Simulation summary

When Ti₂AsF (#99) is calculated with r²SCAN+rVV10, the ΔEf is -1.72 eV per atom.

We ran r²SCAN on the (10-10) surface of Y3BO3N2 (P-6m2) (remark: may be polar) and found that its surface energy is 1.12 J/m².